Formula  Theory  Binding energy E_b of adsorbed CO [kJ/mol]  Binding energy E_b of adsorbed CO2 [kJ/mol]  ρ [g/cm3]  Pore-limiting diameter (PLD) [Å]
B-substituted siliceous LAU with 4 Ge and charge-compensating Cu  Ours   (PBE-D4)  191  49.8  2.42  3.4